Crystal & System & Method & Remark & Log10 of the rate constant of crossing the barrier in s⁻¹ (from the adsorbed state, 100 °C) & Log10 of the rate constant of crossing the barrier in s⁻¹ (from the adsorbed state, 200 °C) & Log10 of the rate constant of crossing the barrier in s⁻¹ (from the adsorbed state, 300 °C) & Log10 of the rate constant of crossing the barrier in s⁻¹ (from the adsorbed state, 400 °C) \\
\hline
low-cristobalite SiO$_2$(101) carrying 4.9 single (Q³) SiOH groups per 100 Å² & reaction O-Sn(OMe)3* + NH3 → O-Sn(NH2)(OMe)2* + MeOH (co-reactant's ligand exchange; following O-H* + Sn(OMe)4 → O-Sn(OMe)3* + MeOH; the grafted Sn is bonded to one O and one OH of the surface), 1.63 nm² cell & transition-state theory on rev-vdW-DF2//r2SCAN+rVV10 & r2SCAN+rVV10 missed its lab check on barriers; the products lie above the transition state & 6.8 & 8.1 & 9.0 & 9.6 \\